According to hybrid DFT (HSE06), orthorhombic Fe2Sc2Te5 in Cmc21 has a theoretical bandgap of 0.00 eV. At the r2SCAN+rVV10 level, monoclinic Y6CN2 in C2/m shows a theoretical bandgap of 0.00 eV. At the r2SCANh level, monoclinic Sc2Ti2O7 in C2/c shows a theoretical bandgap of 4.20 eV. According to hybrid DFT (HSE06), cubic Cd3BeTe4 in P-43m has a theoretical bandgap of 2.03 eV. At the hybrid DFT (HSE06) level, orthorhombic aluminium arsenite (AlAsO3) in Pnma shows a theoretical bandgap of 4.83 eV. According to hybrid DFT (HSE06), tetragonal Cd3ZnSe4 in I-42m has a theoretical bandgap of 1.63 eV. At the r2SCAN+rVV10 level, KIn4 in I4/mmm shows a theoretical bandgap of 0.00 eV. According to HSE06+D3, rhombohedral Cd4ZnS5 in R3m has a theoretical bandgap of 2.28 eV. At the hybrid DFT (HSE06) level, tetragonal FeCrTeO6 in P42nm shows a theoretical bandgap of 2.82 eV. According to hybrid DFT (HSE06), orthorhombic K2GeAs2 in Ibam has a theoretical bandgap of 1.59 eV. At the evGW0 level, YAl3N4 in Cm shows a theoretical bandgap of 4.24 eV. At the hybrid DFT (HSE06) level, trigonal LiGdTe2 in P3m1 shows a theoretical bandgap of 1.78 eV.